First-principles data

## the gas-phase dissociative ionization e⁻ + Si(iBu)F2 → SiF2⁺ + iBu + 2 e⁻
CCSD(T)//ωB97X-D3(BJ) results
remark: not checked against measurements
0 K thermochemical threshold energy: 12.39 eV